HSE06 hybrid DFT predicts that Na2YbCdSb2 in Pmc21 has a theoretical least direct gap of 0.85 eV. When KBF4 (orthorhombic, Pnma) is measured, the density is 2.498 g/cm³ (293 K). r2SCAN0 gives KBF4 (potassium fluoroborate) in I41/a a theoretical least direct gap of 11.79 eV and a density of 2.64 g/cm³. HSE06 hybrid DFT predicts that full-Heusler Ru2TiSi has a theoretical least direct gap of 1.25 eV. DFT (PBE) gives AgAuBr2 in P21/c a theoretical least direct gap of 2.15 eV. r2SCAN meta-GGA predicts that ScNb3O6 in P6322 has a theoretical least direct gap of 1.36 eV. In experiments on LaF3 (P-3c1), the band gap is 9.7 eV and the density is 5.93 g/cm³. PBE0 predicts that LaF3 in P63/mmc has a theoretical least direct gap of 10.29 eV and a density of 5.91 g/cm³. HSE06 hybrid DFT gives Ba2SrCl6 in P-62m a theoretical least direct gap of 5.65 eV. HSEsol gives Rb2SiAs2 in Ibam a theoretical least direct gap of 2.11 eV, a density of 3.68 g/cm³ and an energy above competing phases of -107 meV/atom. HSE06 hybrid DFT gives Al2TaO5F in Pmn21 a theoretical least direct gap of 4.89 eV. HSE06 hybrid DFT predicts that KAg2PSe4 in I-42m has a theoretical least direct gap of 1.59 eV. r2SCAN+U+rVV10 gives Ca2CoO2Br2 in P3m1 a theoretical least direct gap of 1.55 eV. r2SCAN meta-GGA gives Na4WO5 in I4/m (spin-restricted) a theoretical least direct gap of 3.52 eV.